Relaxed structures from a DFT study of these cases:
- an As dangling bond (backed by two Ga and one As) with S in place of the As near the interface of Al2O3 on As-terminated GaAs(001)
- an As dangling bond (backed by two Ga and one As) near the interface of Al2O3 on As-terminated GaAs(001)

They can include metastable forms and reference structures, such as a clean host or a free molecule. Learned potentials proposed many of the starting structures, and made any amorphous part.

A periodic cell (Al56As55Ga48H3O78S, charge -1, net moment 1 μB), relaxed in r2SCAN:
241
Lattice="11.3358 0 0 0 11.3358 0 -0.0883 -0.3394 31.3893" pbc="T T T"
As 9.682 3.482 0.034
As 3.69 3.497 0.235
S 7.228 0.198 0.283
As 1.195 6.487 0.286
As 7.558 7.285 0.294
As 0.916 0.34 0.374
H 0.124 5.427 0.512
As 10.442 9.941 0.506
As 4.597 9.772 0.685
Ga 8.639 5.289 1.351
Ga 11.207 2.453 1.578
Ga 2.746 5.226 1.72
Ga 5.381 2.764 1.793
Ga 0.095 8.051 1.792
Ga 2.762 10.865 1.835
Ga 5.88 8.096 1.854
Ga 8.653 10.9 1.94
As 7.155 3.949 2.987
As 4.22 1.055 3.147
As 1.354 3.784 3.137
As 4.28 6.657 3.091
As 9.891 6.655 3.103
As 9.961 1.111 3.249
As 1.453 9.436 3.293
As 7.183 9.525 3.34
Ga 5.692 5.261 4.518
Ga 11.313 5.254 4.533
Ga 2.805 2.459 4.594
Ga 8.466 2.513 4.554
Ga 2.91 8.029 4.621
Ga 8.56 8.043 4.649
Ga 0.012 10.94 4.618
Ga 5.684 10.986 4.595
As 1.433 1.016 6.033
As 7.087 1.076 6.006
As 4.261 3.874 5.985
As 9.897 3.886 6.011
As 1.427 6.639 5.996
As 7.08 6.657 6.021
As 4.274 9.536 6.008
As 9.951 9.511 6.04
Ga -0.011 2.445 7.412
Ga 5.662 2.472 7.422
Ga 2.845 5.267 7.435
Ga 0.043 8.091 7.419
Ga 5.686 8.121 7.422
Ga 2.85 10.936 7.446
Ga 8.509 10.955 7.412
Ga 8.496 5.274 7.454
As 4.266 1.046 8.85
As 1.411 3.851 8.85
As 4.253 6.716 8.847
As 9.929 6.708 8.843
As 7.096 9.543 8.849
As 9.917 1.033 8.852
As 7.072 3.866 8.868
As 1.427 9.509 8.856
Ga 2.837 2.448 10.274
Ga 8.494 2.451 10.275
Ga -0.013 5.277 10.26
Ga 5.674 5.316 10.269
Ga 2.838 8.116 10.289
Ga 8.515 8.121 10.267
Ga -0.009 10.919 10.257
Ga 5.694 10.982 10.269
As 1.412 1.001 11.657
As 7.113 1.039 11.727
As 4.253 3.912 11.678
As 9.864 3.913 11.692
As 1.406 6.677 11.693
As 7.107 6.709 11.708
As 9.894 9.532 11.714
As 4.261 9.573 11.669
Ga 11.273 2.418 12.994
Ga 5.713 2.539 13.081
Ga 2.822 5.285 13.141
Ga 11.284 8.057 13.095
Ga 5.706 8.188 13.061
Ga 2.853 10.972 13.119
Ga 8.47 5.303 13.22
Ga 8.514 10.953 13.194
As 1.37 3.749 14.418
As 1.397 9.469 14.449
As 9.968 1.07 14.532
As 4.279 1.163 14.458
As 4.307 6.79 14.484
As 7.051 9.521 14.602
As 7.052 3.871 14.667
As 9.919 6.708 14.655
Ga 11.242 5.019 15.897
Ga 2.851 8.16 15.91
Ga 0.128 10.956 15.894
Ga 5.675 11.117 15.896
Ga 2.815 2.472 15.96
Ga 5.503 5.293 16.013
Ga 8.547 2.417 16.072
Ga 8.546 8.208 16.118
As 1.941 6.043 17
As 9.595 10.125 17.143
As 3.715 10.188 17.156
As 1.868 0.605 17.376
As 3.717 4.314 17.421
As 7.047 1.016 17.535
As 10.123 3.593 17.501
As 7.043 6.689 17.51
H 5.95 2.106 17.692
H 1.469 6.279 18.422
Al 8.697 5.216 18.598
Al 10.027 9.858 19.426
Al 4.231 10.281 19.514
O 9.726 6.126 19.702
Al 6.379 7.41 19.731
O 10.885 8.345 19.976
O 5.055 8.751 20.03
O 5.3 0.312 20.1
O 8.396 10.151 20.126
O 8.178 4.348 20.158
O 2.221 7.512 20.241
O 2.564 10.331 20.189
Al 7.258 0.141 20.31
O 2.709 2.001 20.28
Al 1.464 0.585 20.448
O 5.465 3.268 20.431
Al 1.175 9.095 20.409
O 0.056 10.673 20.406
O 5.108 6.278 20.46
O 8.239 1.619 20.578
Al 4.428 1.815 20.589
O 0.243 1.979 20.627
O 0.341 4.649 20.636
Al 3.925 7.577 20.727
Al 7.231 3.087 20.832
O 2.828 4.699 20.816
Al 1.533 5.931 20.799
O 7.728 7.762 20.802
Al 9.874 4.776 20.944
Al 9.578 7.438 20.93
Al 1.517 3.284 20.962
Al 4.578 4.718 21.148
Al 9.97 1.674 21.31
Al 7.851 9.249 21.887
O 9.679 3.287 22.084
O 7.193 10.939 22.132
O 9.719 6.077 22.186
O 9.587 8.917 22.159
O 1.048 9.077 22.184
O 1.758 0.642 22.31
O 4.388 1.729 22.358
Al 10.912 10.127 22.429
O 10.136 0.41 22.511
O 1.309 6.39 22.517
O 3.742 7.745 22.459
O 6.996 2.936 22.607
O 1.463 3.465 22.904
O 4.836 4.565 22.862
O 4.141 10.277 22.934
Al 3.396 0.419 23.044
Al 2.048 7.933 23.049
O 6.658 8.546 23.18
Al 4.917 8.838 23.288
Al 8.555 3.09 23.44
Al 5.438 2.628 23.467
Al 1.328 1.822 23.604
Al 1.295 5.085 23.72
Al 7.493 0.245 23.771
Al 9.52 5.973 23.917
O 8.622 1.568 24.238
O 11.172 10.327 24.229
O 5.995 0.969 24.381
O 8.475 4.545 24.376
O 2.74 1.169 24.513
O 8.744 7.435 24.47
Al 10.027 0.424 24.577
O -0.056 1.816 24.634
Al 4.592 5.094 24.6
O 2.747 5.639 24.593
O 8.628 10.434 24.579
O 11.086 5.406 24.655
O 2.026 8.51 24.697
Al 6.717 7.712 24.852
O 4.941 3.356 24.96
O 6.273 5.976 25.026
O 4.901 8.283 24.958
Al 9.101 8.917 25.386
Al 0.744 9.531 25.463
Al 3.454 9.055 25.838
Al 7.491 4.942 25.851
Al 5.597 0.419 26.033
O 4.246 10.639 25.964
Al 2.848 0.593 26.21
O 7.55 8.558 26.285
Al -0.057 2.004 26.433
Al 2.722 6.069 26.392
O 10.692 8.773 26.357
O 1.912 10.385 26.396
O 10.274 0.52 26.505
O 4.145 5.081 26.486
Al 10.81 5.167 26.499
O 8.984 5.671 26.608
Al 4.72 3.426 26.742
O 1.685 1.917 26.808
O 4.436 1.566 26.857
O 6.959 0.152 26.986
O 10.584 3.51 26.953
O 6.551 3.879 26.963
O 1.127 5.649 26.966
O 3.138 7.716 26.969
Al 7.703 8.461 28.027
Al 11.034 8.716 28.224
Al 10.284 0.304 28.288
O 3.725 3.211 28.422
Al 8.829 5.721 28.394
O 7.404 6.769 28.469
Al 1.695 2.399 28.552
Al 6.902 0.267 28.714
O 11.162 1.798 28.673
Al 6.814 3.636 28.74
O 10.545 5.565 28.655
O 1.016 7.66 28.728
O 9.328 8.692 28.71
O 0.199 10.38 28.661
Al 4.413 1.472 28.797
Al 2.969 7.754 28.77
O 8.487 4.078 28.881
Al 1.038 5.78 28.912
O 6.206 2.026 29.012
O 5.117 -0.131 29.08
O 8.742 0.042 29.08
O 2.63 0.944 29.054
Al 10.513 3.569 29.054
O 1.036 3.926 29.137
O 2.897 5.929 29.057
O 4.834 7.779 29.249
O 6.922 9.528 29.191
O 2.999 9.49 29.277
O 5.65 4.899 29.386
Al 1.779 10.757 29.518
Al 3.899 4.543 29.624
Al 6.104 6.601 29.724
Al 4.884 9.561 29.694
Al 8.491 9.932 30.202

A periodic cell (Al56As55Ga48H3O78S, charge +1, net moment 1 μB), relaxed in r2SCAN:
241
Lattice="11.3358 0 0 0 11.3358 0 -0.0883 -0.3394 31.3893" pbc="T T T"
As 10.141 4.008 0.181
As 3.663 3.506 0.267
H 11.255 5.157 0.349
As 1.234 6.613 0.266
As 7.52 7.336 0.326
As 0.856 0.4 0.384
As 10.279 10.034 0.581
S 6.556 0.488 0.686
As 4.888 10.194 0.73
Ga 8.5 5.402 1.548
Ga 11.278 2.475 1.709
Ga 5.412 2.554 1.719
Ga 2.739 5.272 1.69
Ga 0.05 8.071 1.802
Ga 5.88 8.203 1.892
Ga 2.757 11.036 1.9
Ga 8.453 10.981 2.041
As 7.061 3.924 2.981
As 4.232 6.757 3.056
As 1.36 3.875 3.19
As 9.865 6.72 3.168
As 1.442 9.49 3.249
As 4.14 1.156 3.29
As 9.871 1.181 3.251
As 7.12 9.563 3.454
Ga 5.649 5.332 4.488
Ga 8.417 2.597 4.604
Ga 11.281 5.302 4.594
Ga 2.867 8.086 4.636
Ga -0.014 10.992 4.603
Ga 2.75 2.558 4.702
Ga 8.553 8.093 4.734
Ga 5.603 11.048 4.687
As 7.054 1.135 6.035
As 9.858 3.939 6.046
As 4.248 3.967 6.009
As 1.4 6.698 6.014
As 7.034 6.694 6.027
As 4.211 9.572 6.049
As 1.367 1.07 6.054
As 9.943 9.585 6.06
Ga 8.48 11.014 7.446
Ga 5.631 2.538 7.453
Ga 11.275 2.487 7.458
Ga 2.817 5.331 7.472
Ga 8.451 5.326 7.487
Ga 0.016 8.146 7.45
Ga 5.644 8.158 7.451
Ga 2.792 10.989 7.479
As 4.228 1.098 8.851
As 9.879 1.078 8.886
As 1.381 3.897 8.858
As 7.042 3.914 8.894
As 4.223 6.764 8.877
As 9.895 6.757 8.851
As 1.394 9.555 8.883
As 7.065 9.583 8.851
Ga 2.805 2.492 10.293
Ga 8.458 2.495 10.309
Ga 11.291 5.32 10.274
Ga 5.642 5.357 10.299
Ga 2.808 8.162 10.321
Ga 8.481 8.162 10.284
Ga 5.66 11.026 10.275
Ga 11.292 10.958 10.289
As 1.387 1.039 11.667
As 7.078 1.071 11.735
As 4.224 3.945 11.689
As 9.839 3.953 11.702
As 1.378 6.71 11.701
As 7.08 6.747 11.72
As 4.237 9.617 11.679
As 9.863 9.564 11.724
Ga 11.247 2.453 13.003
Ga 5.681 2.569 13.094
Ga 11.255 8.087 13.104
Ga 5.677 8.224 13.072
Ga 2.829 11.01 13.133
Ga 2.795 5.314 13.153
Ga 8.443 5.336 13.234
Ga 8.483 10.982 13.203
As 1.352 3.772 14.423
As 1.375 9.495 14.446
As 9.945 1.093 14.527
As 4.254 1.193 14.472
As 4.282 6.815 14.486
As 7.03 9.546 14.607
As 7.029 3.893 14.67
As 9.9 6.731 14.657
Ga 11.222 5.037 15.896
Ga 2.823 8.18 15.91
Ga 0.106 10.978 15.891
Ga 5.654 11.138 15.896
Ga 2.792 2.498 15.98
Ga 5.481 5.313 16.012
Ga 8.528 2.433 16.07
Ga 8.532 8.227 16.115
As 1.912 6.067 17
As 9.574 10.15 17.134
As 3.697 10.201 17.141
As 1.845 0.614 17.384
As 3.695 4.346 17.427
As 7.033 1.028 17.534
As 10.125 3.585 17.487
As 7.046 6.688 17.489
H 5.935 2.114 17.707
H 1.423 6.297 18.418
Al 8.698 5.208 18.57
Al 10.043 9.841 19.401
Al 4.245 10.256 19.488
O 9.739 6.112 19.669
Al 6.4 7.39 19.711
O 10.907 8.329 19.95
O 5.073 8.729 20.01
O 5.313 0.281 20.085
O 8.188 4.335 20.137
O 8.415 10.131 20.114
O 2.245 7.496 20.223
O 2.58 10.311 20.171
Al 7.271 0.123 20.272
O 2.731 1.983 20.259
Al 1.483 0.567 20.401
O 5.479 3.24 20.412
O 5.136 6.252 20.444
Al 1.198 9.072 20.385
O 0.064 10.652 20.409
O 8.259 1.597 20.554
Al 4.446 1.786 20.567
O 0.263 1.958 20.599
O 0.359 4.629 20.606
Al 3.95 7.547 20.698
Al 7.247 3.064 20.798
O 2.845 4.682 20.795
Al 1.551 5.912 20.76
O 7.75 7.742 20.782
Al 1.537 3.266 20.921
Al 9.89 4.754 20.9
Al 9.598 7.419 20.897
Al 4.596 4.692 21.119
Al 9.988 1.656 21.273
Al 7.878 9.235 21.848
O 9.7 3.267 22.054
O 9.741 6.054 22.149
O 9.611 8.898 22.144
O 7.204 10.916 22.109
O 1.073 9.055 22.164
O 1.777 0.612 22.279
O 4.407 1.686 22.341
O 3.776 7.71 22.436
Al 10.94 10.118 22.375
O 10.149 0.402 22.495
O 1.332 6.369 22.487
O 7.011 2.903 22.58
O 4.847 4.518 22.841
O 1.486 3.439 22.874
Al 3.407 0.385 23.018
Al 2.081 7.911 23.008
O 4.135 10.231 22.985
O 6.691 8.518 23.164
Al 4.948 8.799 23.264
Al 5.452 2.605 23.434
Al 8.572 3.059 23.399
Al 1.35 1.796 23.556
Al 7.51 0.223 23.739
Al 1.321 5.057 23.671
Al 9.536 5.937 23.867
O 8.638 1.548 24.224
O 11.203 10.321 24.188
O 6.018 0.932 24.375
O 8.5 4.509 24.353
Al 10.045 0.405 24.51
O 2.746 1.135 24.497
O 8.759 7.384 24.46
O -0.03 1.795 24.6
Al 4.607 5.056 24.57
O 11.103 5.368 24.619
O 2.766 5.602 24.57
O 8.653 10.415 24.561
O 2.065 8.468 24.674
Al 6.746 7.663 24.815
O 4.976 3.325 24.945
O 4.935 8.232 24.939
O 6.288 5.929 25.012
Al 9.123 8.889 25.332
Al 0.785 9.51 25.393
Al 7.502 4.886 25.814
Al 3.497 9.001 25.803
Al 5.63 0.363 26.014
O 4.263 10.593 25.975
Al 2.866 0.539 26.18
O 7.578 8.514 26.267
O 10.732 8.746 26.295
Al -0.012 1.975 26.369
Al 10.828 5.132 26.43
Al 2.738 6.042 26.352
O 1.914 10.344 26.392
O 10.298 0.523 26.513
O 4.147 5.037 26.48
O 8.992 5.598 26.607
Al 4.738 3.388 26.716
O 4.472 1.522 26.846
O 1.704 1.859 26.827
O 10.639 3.476 26.948
O 1.135 5.629 26.939
O 6.997 0.072 26.971
O 6.572 3.837 26.966
O 3.173 7.683 26.971
Al 7.716 8.407 27.993
Al 11.115 8.697 28.108
Al 10.315 0.325 28.283
O 3.756 3.155 28.424
Al 8.837 5.638 28.381
O 7.443 6.734 28.51
Al 1.745 2.367 28.561
O 9.404 8.633 28.627
Al 6.936 0.156 28.691
Al 6.832 3.566 28.728
O 10.554 5.515 28.662
O 1.039 7.625 28.684
O 0.195 10.356 28.671
Al 4.45 1.405 28.756
O 11.173 1.791 28.75
Al 2.967 7.71 28.766
Al 10.559 3.553 28.935
O 8.525 3.981 28.904
Al 1.053 5.745 28.864
O 5.141 -0.226 29.011
O 6.248 1.939 29.028
O 2.662 0.896 29.08
O 1.069 3.905 29.108
O 2.913 5.896 29.077
O 8.794 0.041 29.161
O 7.095 9.529 29.237
O 4.851 7.785 29.296
O 5.681 4.855 29.398
O 2.955 9.431 29.385
Al 1.758 10.746 29.547
Al 3.916 4.49 29.628
Al 6.112 6.567 29.742
Al 4.783 9.547 29.726
Al 8.78 9.742 29.973

A periodic cell (Al56As55Ga48H3O78S, charge +2), relaxed in r2SCAN:
241
Lattice="11.3358 0 0 0 11.3358 0 -0.0883 -0.3394 31.3893" pbc="T T T"
As 10.136 4.022 0.199
As 3.655 3.5 0.269
As 1.162 6.547 0.286
As 7.518 7.34 0.332
As 0.851 0.403 0.385
H 11.3 5.263 0.393
As 10.273 10.038 0.585
S 6.55 0.492 0.691
As 4.883 10.197 0.731
Ga 8.493 5.408 1.549
Ga 5.408 2.548 1.715
Ga 11.269 2.474 1.704
Ga 2.729 5.256 1.692
Ga 0.028 8.07 1.802
Ga 5.873 8.205 1.89
Ga 2.752 11.038 1.897
Ga 8.445 10.982 2.043
As 7.055 3.921 2.979
As 4.22 6.759 3.05
As 1.349 3.868 3.199
As 9.853 6.721 3.18
As 1.438 9.485 3.243
As 4.134 1.155 3.291
As 9.862 1.183 3.254
As 7.111 9.563 3.456
Ga 5.639 5.332 4.478
Ga 8.408 2.601 4.601
Ga 11.273 5.301 4.595
Ga 2.857 8.083 4.632
Ga 11.314 10.988 4.594
Ga 2.742 2.551 4.702
Ga 8.541 8.096 4.738
Ga 5.594 11.049 4.683
As 7.048 1.134 6.031
As 9.851 3.937 6.045
As 4.242 3.967 6.002
As 1.394 6.697 6.011
As 7.023 6.691 6.022
As 4.203 9.569 6.044
As 1.359 1.063 6.051
As 9.938 9.584 6.059
Ga 5.625 2.539 7.444
Ga 0.012 8.144 7.445
Ga 5.635 8.157 7.442
Ga 8.475 11.014 7.437
Ga 11.268 2.485 7.45
Ga 2.812 5.33 7.464
Ga 8.442 5.326 7.479
Ga 2.785 10.986 7.472
As 4.225 1.095 8.841
As 1.38 3.893 8.848
As 9.891 6.752 8.845
As 7.062 9.58 8.839
As 9.876 1.075 8.878
As 7.037 3.911 8.886
As 4.219 6.76 8.869
As 1.39 9.552 8.877
Ga 2.803 2.494 10.281
Ga 8.453 2.49 10.296
Ga 11.287 5.316 10.266
Ga 5.636 5.355 10.288
Ga 2.805 8.162 10.31
Ga 8.475 8.159 10.269
Ga 5.658 11.025 10.26
Ga 11.29 10.959 10.276
As 1.391 1.034 11.652
As 7.076 1.069 11.724
As 4.224 3.941 11.678
As 9.839 3.939 11.695
As 1.381 6.706 11.69
As 7.08 6.74 11.704
As 4.244 9.61 11.664
As 9.86 9.561 11.706
Ga 11.258 2.446 12.996
Ga 5.682 2.569 13.084
Ga 2.796 5.315 13.143
Ga 11.249 8.091 13.086
Ga 5.677 8.212 13.057
Ga 2.842 11.013 13.112
Ga 8.435 5.326 13.215
Ga 8.482 10.975 13.183
As 1.351 3.775 14.411
As 1.391 9.491 14.412
As 9.93 1.09 14.517
As 4.252 1.198 14.458
As 4.283 6.816 14.474
As 9.899 6.723 14.627
As 7.017 9.557 14.589
As 7.026 3.894 14.659
Ga 0.153 11.022 15.842
Ga 11.22 5.043 15.887
Ga 2.827 8.187 15.898
Ga 5.645 11.147 15.888
Ga 2.793 2.51 15.967
Ga 5.474 5.314 16.005
Ga 8.532 2.446 16.059
Ga 8.478 8.188 16.072
As 1.907 6.08 16.984
As 9.778 9.933 17.104
As 3.698 10.208 17.138
As 1.854 0.627 17.373
As 3.684 4.358 17.42
As 7.077 0.994 17.505
As 10.132 3.587 17.477
As 7.04 6.678 17.491
H 6.016 2.09 17.724
H 1.423 6.327 18.397
Al 8.705 5.205 18.574
Al 10.046 9.847 19.432
Al 4.248 10.261 19.492
O 9.74 6.112 19.672
Al 6.396 7.395 19.717
O 10.905 8.331 19.961
O 5.069 8.73 20.006
O 5.326 0.287 20.08
O 8.193 4.331 20.132
O 8.417 10.139 20.094
O 2.242 7.494 20.224
O 2.58 10.317 20.167
Al 7.272 0.117 20.303
O 2.733 1.979 20.26
Al 1.486 0.568 20.426
O 5.48 3.243 20.411
O 5.136 6.254 20.445
Al 1.2 9.073 20.39
O 0.069 10.657 20.404
O 8.255 1.596 20.554
Al 4.449 1.788 20.575
O 0.265 1.959 20.606
O 0.359 4.63 20.608
Al 3.947 7.549 20.702
Al 7.248 3.067 20.804
O 2.847 4.683 20.797
Al 1.551 5.912 20.773
O 7.749 7.749 20.781
Al 1.539 3.267 20.927
Al 9.892 4.755 20.908
Al 9.597 7.418 20.903
Al 4.597 4.694 21.126
Al 9.989 1.657 21.281
Al 7.873 9.221 21.873
O 9.697 3.268 22.057
O 9.609 8.901 22.145
O 7.213 10.907 22.117
O 9.738 6.055 22.154
O 1.074 9.06 22.168
O 1.782 0.612 22.29
O 4.41 1.689 22.346
O 3.772 7.712 22.439
Al 10.94 10.116 22.393
O 10.15 0.399 22.497
O 1.33 6.372 22.495
O 7.013 2.904 22.584
O 4.849 4.519 22.846
O 1.488 3.441 22.878
Al 3.414 0.386 23.03
Al 2.079 7.913 23.017
O 4.147 10.235 22.969
O 6.687 8.512 23.171
Al 4.944 8.799 23.271
Al 5.454 2.609 23.441
Al 8.572 3.061 23.407
Al 1.355 1.799 23.566
Al 7.513 0.222 23.75
Al 1.321 5.058 23.679
Al 9.535 5.939 23.874
O 8.641 1.548 24.227
O 11.204 10.323 24.199
O 6.018 0.932 24.376
O 8.5 4.511 24.358
Al 10.047 0.406 24.524
O 2.751 1.138 24.505
O 8.761 7.388 24.465
O -0.029 1.797 24.605
Al 4.61 5.057 24.576
O 11.104 5.37 24.624
O 2.768 5.606 24.573
O 8.655 10.413 24.567
O 2.066 8.473 24.68
Al 6.743 7.664 24.826
O 4.932 8.235 24.946
O 4.983 3.328 24.953
O 6.288 5.931 25.019
Al 9.123 8.888 25.345
Al 0.786 9.512 25.406
Al 7.502 4.887 25.821
Al 3.496 9.005 25.813
Al 5.631 0.368 26.018
O 4.264 10.597 25.974
Al 2.867 0.543 26.189
O 7.576 8.514 26.275
O 10.732 8.747 26.305
Al -0.01 1.98 26.374
Al 10.829 5.137 26.435
Al 2.739 6.046 26.353
O 1.918 10.345 26.404
O 10.299 0.527 26.518
O 4.146 5.039 26.487
O 8.993 5.6 26.613
Al 4.74 3.391 26.723
O 1.705 1.861 26.834
O 4.473 1.526 26.851
O 1.137 5.634 26.944
O 7 0.076 26.972
O 10.641 3.48 26.953
O 6.574 3.841 26.977
O 3.173 7.684 26.978
Al 7.713 8.406 28.001
Al 11.115 8.698 28.119
Al 10.315 0.33 28.289
O 3.755 3.157 28.432
Al 8.838 5.64 28.387
O 7.443 6.733 28.518
Al 1.748 2.372 28.567
O 9.402 8.634 28.635
Al 6.938 0.162 28.691
Al 6.835 3.567 28.738
O 10.556 5.519 28.664
O 1.041 7.627 28.698
O 0.193 10.358 28.678
Al 4.451 1.407 28.76
O 11.171 1.796 28.76
Al 2.97 7.713 28.771
Al 10.562 3.559 28.932
O 8.531 3.982 28.916
Al 1.056 5.749 28.864
O 5.143 -0.223 29.011
O 6.249 1.942 29.035
O 2.663 0.898 29.086
O 1.07 3.91 29.115
O 2.911 5.902 29.099
O 8.793 0.044 29.165
O 7.092 9.53 29.244
O 4.853 7.787 29.3
O 5.682 4.854 29.41
O 2.958 9.433 29.393
Al 1.761 10.747 29.546
Al 3.916 4.492 29.635
Al 6.111 6.566 29.746
Al 4.791 9.55 29.726
Al 8.779 9.746 29.974

A periodic cell (Al56As55Ga48H3O78S), relaxed in r2SCAN:
241
Lattice="11.3358 0 0 0 11.3358 0 -0.0883 -0.3394 31.3893" pbc="T T T"
As 9.643 3.483 0.037
As 3.698 3.49 0.264
As 1.14 6.519 0.263
As 7.555 7.314 0.308
As 0.871 0.404 0.383
H 0.069 5.467 0.504
As 10.296 10.037 0.576
S 6.578 0.484 0.677
As 4.91 10.187 0.735
Ga 8.592 5.282 1.391
Ga 11.169 2.522 1.612
Ga 5.463 2.557 1.717
Ga 2.736 5.246 1.678
Ga 0.045 8.071 1.798
Ga 5.915 8.181 1.875
Ga 2.767 11.036 1.888
Ga 8.478 10.997 2.039
As 7.094 3.939 2.971
As 4.244 6.74 3.034
As 1.327 3.849 3.141
As 9.853 6.68 3.112
As 1.454 9.481 3.237
As 4.155 1.155 3.272
As 9.909 1.169 3.261
As 7.138 9.557 3.438
Ga 5.659 5.308 4.465
Ga 8.425 2.58 4.578
Ga 11.284 5.297 4.552
Ga 2.878 8.071 4.613
Ga -0.01 10.972 4.6
Ga 2.73 2.547 4.66
Ga 8.561 8.056 4.693
Ga 5.61 11.037 4.666
As 1.376 1.055 6.046
As 7.06 1.123 6.022
As 9.867 3.931 6.027
As 4.236 3.951 5.985
As 1.404 6.684 5.995
As 7.035 6.681 6.013
As 4.219 9.559 6.035
As 9.944 9.551 6.043
Ga 5.629 2.526 7.427
Ga 11.28 2.479 7.436
Ga 0.024 8.128 7.434
Ga 5.652 8.147 7.434
Ga 8.486 10.994 7.421
Ga 2.82 5.319 7.45
Ga 8.459 5.314 7.464
Ga 2.803 10.978 7.464
As 4.235 1.087 8.845
As 1.385 3.887 8.849
As 9.902 6.743 8.843
As 7.072 9.572 8.844
As 9.884 1.065 8.869
As 7.043 3.903 8.877
As 4.227 6.753 8.865
As 1.399 9.543 8.872
Ga 2.81 2.484 10.281
Ga 8.461 2.483 10.289
Ga 5.648 5.347 10.284
Ga 11.296 5.309 10.264
Ga 2.814 8.152 10.307
Ga 8.489 8.152 10.272
Ga 11.298 10.95 10.274
Ga 5.668 11.017 10.264
As 1.391 1.031 11.66
As 7.085 1.064 11.731
As 4.23 3.938 11.684
As 9.842 3.941 11.694
As 1.383 6.703 11.696
As 7.086 6.738 11.712
As 4.243 9.607 11.673
As 9.869 9.557 11.719
Ga 11.252 2.445 12.998
Ga 5.688 2.563 13.088
Ga 2.801 5.309 13.147
Ga 11.262 8.082 13.099
Ga 5.686 8.217 13.065
Ga 2.835 11.003 13.124
Ga 8.45 5.328 13.225
Ga 8.49 10.976 13.198
As 1.355 3.768 14.421
As 1.381 9.492 14.446
As 9.95 1.089 14.53
As 4.26 1.187 14.469
As 4.291 6.812 14.484
As 7.035 9.541 14.607
As 7.035 3.889 14.668
As 9.904 6.727 14.655
Ga 11.227 5.036 15.896
Ga 2.832 8.178 15.907
Ga 0.113 10.975 15.894
Ga 5.659 11.135 15.897
Ga 2.797 2.494 15.974
Ga 5.488 5.311 16.013
Ga 8.533 2.432 16.072
Ga 8.537 8.224 16.117
As 1.919 6.066 16.999
As 9.585 10.142 17.143
As 3.702 10.2 17.15
As 1.852 0.615 17.386
As 3.699 4.342 17.425
As 7.038 1.027 17.537
As 10.125 3.591 17.494
As 7.05 6.688 17.503
H 5.94 2.114 17.706
H 1.441 6.304 18.417
Al 8.703 5.211 18.591
Al 10.04 9.845 19.416
Al 4.242 10.264 19.501
O 9.74 6.115 19.695
Al 6.398 7.396 19.724
O 10.902 8.333 19.966
O 5.069 8.735 20.02
O 5.312 0.291 20.097
O 8.411 10.138 20.124
O 8.188 4.34 20.156
O 2.238 7.496 20.239
O 2.576 10.316 20.182
Al 7.269 0.13 20.293
O 2.728 1.988 20.276
Al 1.48 0.573 20.425
O 5.478 3.249 20.428
Al 1.192 9.077 20.401
O 0.064 10.658 20.418
O 5.131 6.26 20.455
O 8.256 1.605 20.568
Al 4.444 1.795 20.584
O 0.26 1.965 20.616
O 0.357 4.634 20.629
Al 3.945 7.556 20.712
Al 7.245 3.072 20.821
O 2.845 4.685 20.813
Al 1.549 5.915 20.79
O 7.748 7.749 20.795
Al 1.535 3.27 20.949
Al 9.889 4.761 20.93
Al 9.596 7.424 20.922
Al 4.596 4.701 21.14
Al 9.985 1.663 21.294
Al 7.874 9.241 21.867
O 9.696 3.273 22.074
O 7.206 10.925 22.124
O 9.74 6.06 22.179
O 9.608 8.907 22.157
O 1.068 9.059 22.178
O 1.774 0.622 22.297
O 4.405 1.699 22.356
O 3.768 7.72 22.448
Al 10.936 10.126 22.399
O 10.146 0.407 22.508
O 1.329 6.372 22.512
O 7.011 2.909 22.6
O 1.483 3.446 22.897
O 4.852 4.538 22.857
Al 3.407 0.393 23.034
Al 2.075 7.916 23.029
O 4.147 10.246 22.963
O 6.685 8.526 23.171
Al 4.943 8.81 23.275
Al 8.572 3.067 23.426
Al 5.452 2.607 23.458
Al 1.348 1.802 23.587
Al 1.314 5.064 23.708
Al 7.515 0.23 23.757
Al 9.54 5.943 23.905
O 8.64 1.554 24.241
O 11.206 10.333 24.205
O 6.02 0.941 24.388
O 8.496 4.517 24.373
O 2.749 1.137 24.511
O 8.756 7.401 24.465
Al 10.048 0.414 24.551
O -0.032 1.802 24.628
Al 4.607 5.066 24.592
O 2.765 5.615 24.591
O 8.656 10.421 24.572
O 11.105 5.379 24.654
O 2.064 8.486 24.685
Al 6.745 7.672 24.826
O 4.931 8.243 24.946
O 4.953 3.328 24.956
O 6.291 5.939 25.026
Al 9.121 8.896 25.351
Al 0.784 9.523 25.416
Al 7.505 4.898 25.844
Al 3.494 9.013 25.819
Al 5.63 0.374 26.031
O 4.267 10.602 25.973
Al 2.869 0.556 26.202
O 7.57 8.533 26.27
O 10.73 8.753 26.307
Al -0.02 1.989 26.411
Al 2.741 6.045 26.382
O 1.923 10.355 26.406
O 10.297 0.518 26.52
O 4.158 5.052 26.49
Al 10.83 5.135 26.49
O 8.995 5.634 26.609
Al 4.734 3.396 26.733
O 1.712 1.881 26.827
O 4.469 1.528 26.855
O 7 0.081 26.981
O 10.619 3.48 26.97
O 6.562 3.838 26.969
O 1.147 5.625 26.968
O 3.175 7.693 26.978
Al 7.703 8.427 27.998
Al 11.11 8.695 28.129
Al 10.318 0.32 28.296
O 3.759 3.169 28.425
Al 8.839 5.677 28.388
O 7.424 6.754 28.49
Al 1.728 2.373 28.571
O 9.394 8.633 28.633
Al 6.939 0.177 28.704
O 11.2 1.782 28.724
Al 6.823 3.585 28.745
O 10.557 5.536 28.661
O 1.046 7.636 28.694
O 0.197 10.353 28.675
Al 4.446 1.42 28.774
Al 2.971 7.721 28.773
O 8.492 4.041 28.879
Al 1.054 5.752 28.909
O 5.14 -0.212 29.015
O 6.241 1.952 29.026
O 2.66 0.902 29.074
Al 10.544 3.55 29.061
O 1.066 3.908 29.147
O 2.92 5.908 29.084
O 8.794 0.029 29.155
O 7.081 9.539 29.245
O 4.85 7.796 29.297
O 5.671 4.873 29.398
O 2.962 9.44 29.392
Al 3.915 4.499 29.639
Al 1.76 10.751 29.559
Al 6.115 6.58 29.742
Al 4.796 9.558 29.733
Al 8.769 9.74 29.99
